MACE-MPA-0 (machine-learned potential) gives Hf2ZrS6 (space group Immm) a softest optical mode frequency at q = 0 (negative if unstable) of -37.86 cm-1.
MACE-MPA-0 (machine-learned potential) predicts that MgSnN2 (magnesium tin nitride) (space group I-42d) has a softest optical mode frequency at q = 0 (negative if unstable) of 143.8 cm-1.
MACE-MPA-0+D3(BJ) (machine-learned potential) predicts that Ga3Al3NP5 (space group Cm) has a softest optical mode frequency at q = 0 (negative if unstable) of 81.11 cm-1.
PBE+D3(BJ) gives Janus SnSSe (space group P3m1) (under an applied pressure of 0.5 GPa) a softest optical mode frequency at q = 0 (negative if unstable) of 144.7 cm-1.
PET-OMat-S (machine-learned potential) predicts that Ag3NiAl4 (space group R3) has a softest optical mode frequency at q = 0 (negative if unstable) of 75.29 cm-1.
MACE-MPA-0+D3(BJ) (machine-learned potential) gives PbBi2SnO6 (space group R3) a softest optical mode frequency at q = 0 (negative if unstable) of 74.98 cm-1.
DFT (PBE) predicts that Ca2TiSnO6 (space group P4/mmm) has a softest optical mode frequency at q = 0 (negative if unstable) of -170.2 cm-1.
PET-OMAD-S (machine-learned potential) predicts that L12 Mg3Sn has a softest optical mode frequency at q = 0 (negative if unstable) of 152.3 cm-1.